Q: What does DFT (r2SCAN) give for Pd at the Σ11 (113)[1-10] symmetric tilt grain boundary in fcc Ir (substituting for Ir 1.3 Å from the boundary plane, one solute atom per 0.86 nm²) (remark: this method missed its lab check)?
A: The segregation energy from a substitutional site in bulk Ir (negative if bound) is -0.14 eV.